First-principles data

As at the Σ3 (110) twist grain boundary in bcc Mo, one solute atom per 0.84 nm² | RPBE (remark: only its sign in r2SCAN was checked against measurements) | Rice-Wang embrittlement energy per solute atom, signed negative for embrittlers and positive for cohesion enhancers, solute not redistributed after cleavage: -1.83 eV
Zn-doped Σ19(331)[11̄0] symmetric tilt GB of fcc Cu, solute coverage of one atom per 1.11 nm² | RPBE (remark: only its sign in r2SCAN was checked against measurements) | Δ(2γ_int) per solute atom in the Rice-Wang model, solute at its most stable site on either fracture surface (negative = embrittling): -0.18 eV